Calculated properties

When the reaction Si-Si + H2O → Si-OH + H-Si of one molecule with one Si-Si bond in hydrogenated a-Si containing 10 atomic percent hydrogen (represented by H12Si108) (at one 2.35 Å bond picked as typical, with the attacked Si bonded to 4 Si, and the leaving Si to 4 Si at angles of 98°, 100° and 102° to the bond, with the molecule beside it, before it reacts) is calculated with r2SCAN+rVV10 (remark: a learned potential made the glass), the interatomic distance between the attacked and leaving silicon atoms is 2.36 Å, the Si···O separation of the attacked centre and the guest molecule's O is 2.95 Å, the distance between the O of the molecule and the transferred H is 0.98 Å and the Si···H distance (leaving atom to transferred atom) is 3.19 Å.
We ran r2SCAN+rVV10 on the reaction Si-Si + H2 → Si-H + H-Si of one molecule with one Si-Si bond in a-SiC:H (42 at.% H, Si40C44H60) (at one 2.29 Å bond picked for a low transition state, with the attacked Si bonded to 2 C and 2 Si, and the leaving Si to 1 H, 2 C and 1 Si at angles of 94°, 107° and 116° to the bond, in the product) (remark: the glass is a bond-switching model; other bonds change too) and found that its interatomic distance between the attacked and leaving silicon atoms is 3.16 Å, its Si–H distance (attacked atom to the molecule's attacking atom) is 1.51 Å, its r(attacking H···transferred H) is 2.51 Å and its Si···H distance (leaving atom to transferred atom) is 1.49 Å.